Simulation summary

A Ga atom (bonded to 5 O; 3.22 Å from the defect) at interstitial H (charge -1; as H on metal; nearest metals Zn at 1.7 Å, Zn at 1.7 Å, Ga at 2.5 Å, Zn at 3.0 Å and Ga at 3.2 Å) in a-In–Ga–Zn–O with cation ratio In:Ga:Zn = 1:1:2 was studied in HSE06 on r²SCAN geometries (remark: such values missed their lab check; a learned potential made the glass; usually not the lowest form at this charge), where its nuclear quadrupole coupling constant C_Q of ⁷¹Ga equals -9.5 MHz.
A Ga atom (bonded to 5 O; 3.85 Å from the defect) at an O vacancy holding one H (charge -1; as H on metal; the missing O was bonded to 3 In; nearest metals In at 1.6 Å, In at 2.1 Å, In at 2.2 Å, Ga at 2.9 Å and Ga at 3.5 Å) in amorphous InGaZnO₄ generated with a cooling rate of 3 K/ps was studied in r2SCAN (remark: such values missed their lab check; a learned potential made the glass; metals trap two of the electrons, and in HSE06 such forms are almost never as stable as charge +1), where its nuclear quadrupole coupling constant C_Q of ⁷¹Ga equals 5.5 MHz and its quadrupolar asymmetry equals 0.35.
A Ga atom (bonded to 4 O; 3.90 Å from the defect) (the higher in coupling of 2 such) at an O vacancy holding one H (charge -1; as H on metal; the missing O was bonded to 3 Ga; nearest metals Ga at 1.5 Å, Ga at 1.6 Å, Ga at 2.1 Å, Ga at 2.7 Å and Ga at 3.4 Å) in a-In–Ga–Zn–O with cation ratio In:Ga:Zn = 1:4:1 was studied in r2SCAN (remark: such values missed their lab check; a learned potential made the glass; metals trap two of the electrons, and in HSE06 such forms are almost never as stable as charge +1), where its nuclear quadrupole coupling constant C_Q of ⁷¹Ga equals 22.8 MHz and its quadrupolar asymmetry equals 0.42.
A Ga atom (bonded to 5 O at 1.86 to 2.03 Å) in a-Ga₂O₃ (defect-free quenched configuration #4) was studied in r2SCAN (remark: such values missed their lab check; a learned potential made the glass), where its nuclear quadrupole coupling constant C_Q of ⁷¹Ga equals 11.5 MHz and its quadrupolar asymmetry equals 0.87.
A Ga atom (bonded to 4 O; 3.52 Å from the defect) at an O vacancy holding one H (charge -1; as H on metal; the missing O was bonded to 2 In and 1 Ga; nearest metals In at 1.4 Å, In at 1.8 Å, Ga at 2.3 Å, Zn at 3.4 Å and Zn at 3.4 Å) in a-In–Ga–Zn–O with cation ratio In:Ga:Zn = 1:3:2 was studied in r2SCAN (remark: such values missed their lab check; a learned potential made the glass; metals trap two of the electrons, and in HSE06 such forms are almost never as stable as charge +1), where its nuclear quadrupole coupling constant C_Q of ⁷¹Ga equals 8.3 MHz and its quadrupolar asymmetry equals 0.40.
A Ga atom (with a share of the trapped electrons; neighbours O at 1.84, 1.94, 2.04 and 2.12 Å; nearest metal In at 2.76 Å; 1.73 Å from the defect) at an O vacancy (charge 0; the missing O was bonded to 3 In and 1 Ga; nearest metals Ga at 1.7 Å, In at 2.0 Å, In at 2.5 Å, In at 2.7 Å and In at 3.2 Å) in non-crystalline In-Ga oxide of metal composition In:Ga = 1:1 was studied in LAK on r²SCAN geometries (remark: such values missed their lab check; a learned potential made the glass; it may ionize in a larger cell), where its nuclear quadrupole coupling constant C_Q of ⁷¹Ga equals 14.0 MHz and its quadrupolar asymmetry equals 0.45.
Within HSE06 on r²SCAN geometries, a Ga atom (bonded to 4 O; 2.54 Å from the defect) at interstitial H (charge +1; as a hydroxyl; nearest metals Zn at 2.2 Å, Ga at 2.5 Å, In at 2.6 Å, In at 2.9 Å and In at 2.9 Å) in a-In–Ga–Zn–O with cation ratio In:Ga:Zn = 3:1:2 (remark: such values missed their lab check; a learned potential made the glass) is found to have a nuclear quadrupole coupling constant C_Q of ⁷¹Ga of 16.8 MHz.
Within LAK on r²SCAN geometries, a Ga atom (bonded to 5 O; 3.61 Å from the defect) at interstitial H (charge +1; as a hydroxyl; nearest metals Ga at 2.4 Å, In at 2.4 Å, Ga at 2.6 Å, Ga at 2.6 Å and In at 2.8 Å) in non-crystalline In-Ga oxide of metal composition In:Ga = 2:1 (remark: such values missed their lab check; a learned potential made the glass; includes a lasting rearrangement of the glass; the sign means little, as η is near 1) is found to have a nuclear quadrupole coupling constant C_Q of ⁷¹Ga of -13.2 MHz.
A Ga atom (bonded to 4 O at 1.83 to 1.86 Å) in a-In–Ga–Zn–O with cation ratio In:Ga:Zn = 2:1:2 (defect-free quenched configuration #2) was studied in r²SCAN with semicore states (remark: such values missed their lab check; a learned potential made the glass; the sign means little, as η is near 1), where its nuclear quadrupole coupling constant C_Q of ⁷¹Ga equals 10.5 MHz.
A Ga atom (with a share of the trapped electrons; neighbours O at 1.79, 1.85, 1.87 and 1.93 Å; nearest metal In at 3.05 Å; 2.28 Å from the defect) at an O vacancy (charge 0; the missing O was bonded to 2 In, 1 Ga and 1 Zn; nearest metals Zn at 1.8 Å, In at 1.8 Å, Ga at 2.3 Å, In at 2.6 Å and Zn at 3.3 Å) in a-In–Ga–Zn–O with cation ratio In:Ga:Zn = 1:3:6 was studied in r2SCAN (remark: such values missed their lab check; a learned potential made the glass; it may ionize in a larger cell), where its nuclear quadrupole coupling constant C_Q of ⁷¹Ga equals 31.7 MHz and its quadrupolar asymmetry equals 0.44.
Within HSE06 on r²SCAN geometries, a Ga atom (bonded to 4 O; 2.27 Å from the defect) at interstitial H (charge +1; as a hydroxyl; nearest metals Ga at 2.3 Å, Ga at 2.3 Å, Zn at 2.4 Å, Zn at 2.5 Å and In at 2.6 Å) in a-In–Ga–Zn–O with cation ratio In:Ga:Zn = 2:2:1 (remark: such values missed their lab check; a learned potential made the glass; includes a lasting rearrangement of the glass) is found to have a nuclear quadrupole coupling constant C_Q of ⁷¹Ga of 18.2 MHz.
A Ga atom (bonded to 5 O at 1.89 to 2.03 Å) in a-In–Ga–Zn–O with cation ratio In:Ga:Zn = 4:2:3 (defect-free quenched configuration #4) was studied in LAK on r²SCAN geometries (remark: such values missed their lab check; a learned potential made the glass), where its nuclear quadrupole coupling constant C_Q of ⁷¹Ga equals 13.2 MHz.
A Ga atom (bonded to 4 O; to 5 O without the defect; 2.17 Å from the defect) at an O vacancy holding one H (charge -1; as H on metal; the missing O was bonded to 3 Ga; nearest metals Ga at 1.8 Å, Ga at 1.9 Å, Ga at 2.2 Å, Ga at 3.3 Å and Ga at 3.9 Å) in amorphous In-Ga oxide (In:Ga = 1:5) was studied in LAK on r²SCAN geometries (remark: such values missed their lab check; a learned potential made the glass; metals trap two of the electrons, and in HSE06 such forms are almost never as stable as charge +1), where its nuclear quadrupole coupling constant C_Q of ⁷¹Ga equals 11.1 MHz.
A Ga atom (bonded to 5 O; 3.11 Å from the defect) at an O vacancy holding one H (charge +1; as H on metal; the missing O was bonded to 3 Ga; nearest metals Ga at 2.0 Å, Ga at 2.4 Å, Ga at 2.5 Å, Ga at 3.1 Å and Zn at 3.5 Å) in amorphous Ga-Zn oxide (Ga:Zn = 5:1) was studied in r2SCAN (remark: such values missed their lab check; a learned potential made the glass), where its nuclear quadrupole coupling constant C_Q of ⁷¹Ga equals -20.4 MHz and its quadrupolar asymmetry equals 0.64.
Within HSE06 on r²SCAN geometries, a Ga atom (bonded to 4 O; 3.35 Å from the defect) at interstitial H (charge +1; as a hydroxyl; nearest metals Ga at 2.6 Å, Zn at 2.6 Å, Ga at 2.6 Å, Ga at 2.9 Å and Ga at 3.3 Å) in a-In–Ga–Zn–O with cation ratio In:Ga:Zn = 2:3:1 (remark: such values missed their lab check; a learned potential made the glass) is found to have a nuclear quadrupole coupling constant C_Q of ⁷¹Ga of -12.8 MHz.
Within LAK on r²SCAN geometries, a Ga atom (bonded to 4 O; 2.76 Å from the defect) at an O vacancy holding two H (charge 0; as two H on metals; the missing O was bonded to 1 In, 1 Ga and 1 Zn; nearest metals Zn at 1.5 Å, Ga at 2.0 Å, In at 2.2 Å, Ga at 2.8 Å and Zn at 3.7 Å) in a-In–Ga–Zn–O with cation ratio In:Ga:Zn = 2:1:1 (remark: such values missed their lab check; a learned potential made the glass) is found to have a nuclear quadrupole coupling constant C_Q of ⁷¹Ga of 22.4 MHz.